DFT results

Compound	Case	Functional	Remark	Result
Si-Si bond breaking by HF in the presence of H3O⁺ in water for silicon modeled as a SiH2(SiH3)-SiH3 cluster	extra explicit H2O: 3, etchant: 1 mol/L, preassociated, pathway: direct, no adduct	DLPNO-CCSD(T)/CBS//B3LYP-D4 plus ωB97M-V/SMD solvation	this method missed its lab check	Gibbs free energy of the reactant complex relative to the separated reactants at 25 °C 36.7 kJ/mol; relative free energy of the TS (Si-F formation, Si-Si cleavage and 3 H transfers, separated reactants = 0, 25 °C) 150.9 kJ/mol; relative Gibbs energy of the post-reaction complex (25 °C, separated reactants as zero) -42.1 kJ/mol
Ge–Ge bond scission by OH⁻ in water for the germanium model cluster GeH(GeH3)F–GeH3	3 added explicit waters, c(etchant) = 1 mol/L, along the associative path	PBE0-D3(BJ)/SMD//B3LYP-D4	this method missed its lab check	Gibbs free energy of the reactant complex relative to the separated reactants at 25 °C 26.2 kJ/mol; relative Gibbs energy of intermediate 1 (adduct, 25 °C, separated reactants = 0) 4.0 kJ/mol; ΔG of the second intermediate vs. separated reactants (bond broken, new group bound to the center, 25 °C) 61.0 kJ/mol; free energy of the third activated complex (H transfer) relative to the sum of the individual reactant free energies at 25 °C 80.6 kJ/mol; relative Gibbs energy of the post-reaction complex (25 °C, separated reactants as zero) 6.5 kJ/mol
aqueous Si(OSiH3)2F-OSiH3 + F⁻ reaction (Si–O cleavage, SiO2 cluster model)	3 added explicit waters, c(etchant) = 1 mol/L, along the associative path	LC-ωPBE-D3(BJ)/SMD//B3LYP-D4	this method missed its lab check	Gibbs free energy of the reactant complex relative to the separated reactants at 25 °C 27.0 kJ/mol; G_rel of the 1st TS (forming Si–F bond, 25 °C, zero at separated reactants) 42.1 kJ/mol; relative Gibbs energy of intermediate 1 (adduct, 25 °C, separated reactants = 0) 13.0 kJ/mol; ΔG(separated reactants → transition state 2) for forming the Si–O bond at 25 °C 46.9 kJ/mol; Gibbs free energy change from the separated reactants to the second intermediate, an adduct, at 25 °C 43.9 kJ/mol; Gibbs energy ΔG of transition state 3 (involving 3 hydrogen transfers) at 25 °C referenced to the reactants at infinite separation 81.4 kJ/mol
breaking of the Si-Si dimer bond of SiF-Si by HF2⁻ in aqueous solution (silicon modeled as a nine-atom Si(100) cage, terminated with H)	3 added explicit waters, c(etchant) = 1 mol/L, along the associative path	r2SCAN-D4/SMD//B3LYP-D4	this method missed its lab check	Gibbs free energy of the reactant complex relative to the separated reactants at 25 °C 29.7 kJ/mol; G_rel of the 1st TS (forming Si–F bond, 25 °C, zero at separated reactants) 42.2 kJ/mol; relative Gibbs energy of intermediate 1 (adduct, 25 °C, separated reactants = 0) 24.2 kJ/mol; Gibbs free energy ΔG at 25 °C of the second transition state, in which the Si–Si bond breaks, referenced to infinitely separated reactants 39.4 kJ/mol; ΔG of the second intermediate vs. separated reactants (bond broken, new group bound to the center, 25 °C) 38.6 kJ/mol; relative Gibbs energy of transition state 3 (Si-O formation and 2 H transfers, separated reactants = 0, 25 °C) 46.4 kJ/mol
H3PO4-facilitated reaction of water with Si(OH)3-F that breaks the Si–F bond in aqueous solution	3 added explicit waters, c(etchant) = 1 mol/L, along the associative path	ωB97M-V/C-PCM//B3LYP-D4	this method missed its lab check	Gibbs free energy of the reactant complex relative to the separated reactants at 25 °C 9.7 kJ/mol; G_rel of the 1st TS (forming Si–O bond, 25 °C, zero at separated reactants) 59.9 kJ/mol; relative Gibbs energy of intermediate 1 (adduct, 25 °C, separated reactants = 0) 52.4 kJ/mol; Gibbs free energy change from the separated reactants to the second intermediate, an adduct, at 25 °C 62.4 kJ/mol; free energy of the third transition state (Si-F bond breaking with hydrogen transfer) with respect to the isolated reactants at 25 °C 79.7 kJ/mol; relative Gibbs energy of the post-reaction complex (25 °C, separated reactants as zero) 58.0 kJ/mol
the aqueous oxidation of the Si-Si bond of SiH2(OH)-Si(SiH3)3 (a cluster model of silicon) by HO2⁻	3 further explicit waters, etchant at 1 mol/L, multistep oxidation	PBE0-D3(BJ)/SMD//B3LYP-D4	this method missed its lab check	Gibbs free energy of the reactant complex relative to the separated reactants at 25 °C -21.2 kJ/mol; G_rel of the 1st TS (forming Si–O bond, 25 °C, zero at separated reactants) 24.1 kJ/mol; G_rel of the intermediate (adduct, 25 °C, separated reactants as reference) -0.6 kJ/mol; TS2 free energy at 25 °C referenced to infinitely separated reactants (Si-O bond making, Si-Si and O-O bond breaking) 5.5 kJ/mol; relative Gibbs energy of the post-reaction complex (25 °C, separated reactants as zero) -489.5 kJ/mol
cleavage of the Si–Cl bond in SiH(SiH3)2–Cl (a cluster model of halogen-etched silicon) by HF in aqueous solution	3 added explicit waters, c(etchant) = 1 mol/L, along the associative path	ωB97M-V/SMD//B3LYP-D4	this method missed its lab check	Gibbs free energy of the reactant complex relative to the separated reactants at 25 °C 26.6 kJ/mol; G_rel of the 1st TS (Si–F formation with 2-fold H transfer, 25 °C, separated reactants as reference) 32.6 kJ/mol; G_rel of the intermediate (adduct, 25 °C, separated reactants as reference) 2.6 kJ/mol; relative Gibbs energy of the post-reaction complex (25 °C, separated reactants as zero) -7.5 kJ/mol
hydrolytic splitting of the Ge–Ge bond of the Ge model cluster GeH2(GeH3)-GeH3 in water with the help of H3PO4	microsolvated by 3 additional H2O, c(etchant) = 1 mol/L, direct path without an adduct	ωB97M-V/SMD//B3LYP-D4	this method missed its lab check	Gibbs free energy of the reactant complex relative to the separated reactants at 25 °C 27.6 kJ/mol; TS1 Gibbs energy minus the sum of the isolated reactant Gibbs energies (Ge-O formation, Ge-Ge scission, T = 25 °C) 178.0 kJ/mol; ΔG(INT) relative to isolated reactants (bond cleaved, new group on central atom, T = 25 °C) 160.5 kJ/mol; relative Gibbs energy of the post-reaction complex (25 °C, separated reactants as zero) 44.7 kJ/mol